Simulation summary

According to HISS, substitutional P on the Si site with added H near the SiO₂/4H-SiC{0001} interface (0.8 Å inside 4H-SiC from interface 1, SiO₂/4H-SiC on the (0001) Si face) (remark: one site in one model; its depth differs with its charge; not checked against measurements) has a binding energy (positive if bound) relative to a free H atom (charge 0 before and after) of 2.93 eV and a binding energy (positive if bound) relative to a free H atom (Fermi level at the CBM of 4H-SiC) of 2.18 eV.

According to HISS, an H-containing Si vacancy near the interface of Si₃N₄ on (001) Si (1.2 angstroms inside the silicon from interface 1) (remark: one site in one model; includes a wider rearrangement of the stack; its rebonding leaves an atom further out short of a bond; the passivant doesn't stay bonded at the defect; its depth differs with its charge; not checked against measurements) has a binding energy (positive if bound) relative to a free H atom (charge 0 before and after) of 2.68 eV.

At the r2SCAN level, C on O's site with added H near the interface of amorphous HfO2 on amorphous In3GaZn2O8 (6.4 Å into the amorphous In3GaZn2O8 from interface 2) (remark: one site in one model; includes a wider rearrangement of the stack; the passivant doesn't stay bonded at the defect; not checked against measurements) shows a binding energy (positive if bound) relative to a free H atom (charge +6 before and after) of 1.87 eV, a binding energy (positive if bound) relative to a free H atom (charge +5 before and after) of 4.53 eV, a binding energy (positive if bound) relative to a free H atom (Fermi level at the VBM of amorphous In3GaZn2O8) of 4.67 eV, a binding energy (positive if bound) relative to a free H atom (Fermi level at mid-gap of amorphous In3GaZn2O8) of 4.08 eV and a binding energy (positive if bound) relative to a free H atom (Fermi level at the CBM of amorphous In3GaZn2O8) of 3.49 eV.

At the r2SCAN level, a Si vacancy with added H near the interface of pseudomorphic Si0.75Ge0.25 on Si(001) (at a depth of 3.4 Å in the Si₀.₇₅Ge₀.₂₅ from interface 1) (remark: one site in one model; a nearby site is lower; a lower state of another sort isn't counted; not checked against measurements) shows a binding energy (positive if bound) relative to a free H atom (charge 0 before and after) of 2.97 eV, a binding energy (positive if bound) relative to a free H atom (charge -1 before and after) of 3.18 eV and a binding energy (positive if bound) relative to a free H atom (Fermi level at the VBM of Si0.75Ge0.25) of 2.97 eV.

According to HISS, H-decorated O vacancy near the interface of amorphous HfO₂ on amorphous InGaZnO₄ (distance from interface 1 into the amorphous InGaZnO₄: 0.8 Å) (remark: one site in one model; a nearby site is lower; a lower state of another sort isn't counted; includes a wider rearrangement of the stack; a lower structure may be missing; the passivant doesn't stay bonded at the defect; not checked against measurements) has a binding energy (positive if bound) relative to a free H atom (charge +2 before and after) of 0.33 eV, a binding energy (positive if bound) relative to a free H atom (Fermi level at the VBM of amorphous InGaZnO4) of 6.52 eV, a binding energy (positive if bound) relative to a free H atom (Fermi level at mid-gap of amorphous InGaZnO4) of 4.75 eV and a binding energy (positive if bound) relative to a free H atom (Fermi level at the CBM of amorphous InGaZnO4) of 2.97 eV.

At the r2SCAN level, N on O's site with added H near the interface of amorphous Al2O3 on β-Ga2O3(-201) (depth 5.9 Å in β-Ga₂O₃ (from interface 1)) (remark: one site in one model; its depth differs with its charge; not checked against measurements) shows a binding energy (positive if bound) relative to a free H atom (charge 0 before and after) of 4.15 eV, a binding energy (positive if bound) relative to a free H atom (Fermi level at the VBM of β-Ga2O3) of 4.66 eV, a binding energy (positive if bound) relative to a free H atom (Fermi level at mid-gap of β-Ga2O3) of 3.55 eV and a binding energy (positive if bound) relative to a free H atom (Fermi level at the CBM of β-Ga2O3) of 2.04 eV.

According to HSE06, P_Si + H near the SiO₂/Si(001) interface (2.7 angstroms inside the silicon from interface 1) (remark: one site in one model; includes a wider rearrangement of the stack; not checked against measurements) has a binding energy (positive if bound) relative to a free H atom (charge 0 before and after) of 3.03 eV, a binding energy (positive if bound) relative to a free H atom (Fermi level at the VBM of Si) of 2.43 eV, a binding energy (positive if bound) relative to a free H atom (Fermi level at mid-gap of Si) of 3.00 eV and a binding energy (positive if bound) relative to a free H atom (Fermi level at the CBM of Si) of 3.03 eV.

According to HISS, substitutional C at the O site with added H near the interface between amorphous Al₂O₃ and bixbyite In₂O₃(001) (located in bixbyite-type In₂O₃ at a distance of 2.5 Å from interface 1) (remark: one site in one model; includes a wider rearrangement of the stack; the passivant doesn't stay bonded at the defect; its depth differs with its charge; not checked against measurements) has a binding energy (positive if bound) relative to a free H atom (charge +4 before and after) of 1.49 eV and a binding energy (positive if bound) relative to a free H atom (charge +3 before and after) of 4.29 eV.

According to HSE06, H-decorated O vacancy near the interface of amorphous La₂O₃ on amorphous SiO₂ (distance from interface 1 into the amorphous La₂O₃: 3.1 Å) (remark: one site in one model; a lower structure may be missing; the passivant doesn't stay bonded at the defect; includes a wider rearrangement of the stack; its depth differs with its charge; not checked against measurements) has a binding energy (positive if bound) relative to a free H atom (charge +2 before and after) of 1.79 eV.

According to HISS, a V_O–H complex near the interface of Al₂O₃ with As-terminated In₀.₅Ga₀.₅As(001) (2.8 Å from the upper As-terminated (001) face of In₀.₅Ga₀.₅As, interface 1, into amorphous Al₂O₃) (remark: one site in one model; not checked against measurements) has a binding energy (positive if bound) relative to a free H atom (charge 0 before and after) of 1.57 eV, a binding energy (positive if bound) relative to a free H atom (Fermi level at the VBM of In0.5Ga0.5As) of 3.01 eV, a binding energy (positive if bound) relative to a free H atom (Fermi level at mid-gap of In0.5Ga0.5As) of 2.59 eV and a binding energy (positive if bound) relative to a free H atom (Fermi level at the CBM of In0.5Ga0.5As) of 2.17 eV.

According to HISS, C_O with added H near the a-SiO₂/a-InGaZnO₄ interface (distance from interface 1 into the amorphous InGaZnO₄: 1.7 Å) (remark: one site in one model; includes a wider rearrangement of the stack; not checked against measurements) has a binding energy (positive if bound) relative to a free H atom (charge +2 before and after) of 2.08 eV and a binding energy (positive if bound) relative to a free H atom (charge +1 before and after) of 2.89 eV.

At the r2SCAN level, H-decorated O vacancy near the interface of amorphous ZrO₂ on amorphous Al₂O₃ (distance from interface 1 into the amorphous Al₂O₃: 0.9 Å) (remark: one site in one model; includes a wider rearrangement of the stack; not checked against measurements) shows a binding energy (positive if bound) relative to a free H atom (charge 0 before and after) of 2.75 eV and a binding energy (positive if bound) relative to a free H atom (Fermi level at the CBM of amorphous ZrO2) of 2.75 eV.

At the HISS level, Au on Si's site with added H near the interface of SiO2 on Si0.75Ge0.25(001) strained to Si (at a depth of 3.6 Å in the Si₀.₇₅Ge₀.₂₅ from interface 1) (remark: one site in one model; not checked against measurements) shows a binding energy (positive if bound) relative to a free H atom (charge +1 before and after) of 2.03 eV, a binding energy (positive if bound) relative to a free H atom (charge 0 before and after) of 1.99 eV, a binding energy (positive if bound) relative to a free H atom (charge -1 before and after) of 1.92 eV, a binding energy (positive if bound) relative to a free H atom (charge -2 before and after) of 2.36 eV, a binding energy (positive if bound) relative to a free H atom (Fermi level at the VBM of Si0.75Ge0.25) of 1.99 eV and a binding energy (positive if bound) relative to a free H atom (Fermi level at mid-gap of Si0.75Ge0.25) of 1.92 eV.

According to r2SCAN, the nitrogen vacancy with an added hydrogen atom near the interface of SiO₂ deposited on the polar faces of GaN (SiO₂/GaN interface 1, gallium-polar (0001) orientation of the GaN, 1.3 Å into the GaN) (remark: one site in one model; the defect moves or rebonds away from this site; includes a wider rearrangement of the stack; an unsure charge correction; the passivant doesn't stay bonded at the defect; its depth differs with its charge; not checked against measurements) has a binding energy (positive if bound) relative to a free H atom (Fermi level at the VBM of GaN) of 2.61 eV.

According to HSE06, an As vacancy with added H near the interface of Al2O3 on As-terminated GaAs(001) (0.7 Å into the GaAs from interface 1, the upper As-terminated (001) face of GaAs against Al2O3) (remark: one site in one model; includes a wider rearrangement of the stack; the defect moves or rebonds away from this site; its depth differs with its charge; not checked against measurements) has a binding energy (positive if bound) relative to a free H atom (charge -1 before and after) of 2.82 eV, a binding energy (positive if bound) relative to a free H atom (Fermi level at mid-gap of GaAs) of 3.03 eV and a binding energy (positive if bound) relative to a free H atom (Fermi level at the CBM of GaAs) of 2.82 eV.

According to HSE06, the nitrogen vacancy with an added hydrogen atom near the interface of Al₂SiO₅ deposited on GaN(0001) (Al₂SiO₅/GaN interface 1, gallium-polar (0001) orientation of the GaN, 1.5 Å into the GaN) (remark: one site in one model; the passivant doesn't stay bonded at the defect; not checked against measurements) has a binding energy (positive if bound) relative to a free H atom (charge 0 before and after) of 2.77 eV and a binding energy (positive if bound) relative to a free H atom (Fermi level at the CBM of GaN) of 2.32 eV.

According to HSE06, Fe on Ga's site with added H near the interface of Al2O3 on GaN(0001) (Al₂O₃/GaN interface 1, gallium-polar (0001) orientation of the GaN, 3.4 Å into the GaN) (remark: one site in one model; not checked against measurements) has a binding energy (positive if bound) relative to a free H atom (charge 0 before and after) of 1.85 eV, a binding energy (positive if bound) relative to a free H atom (Fermi level at mid-gap of GaN) of 1.85 eV and a binding energy (positive if bound) relative to a free H atom (Fermi level at the CBM of GaN) of 1.30 eV.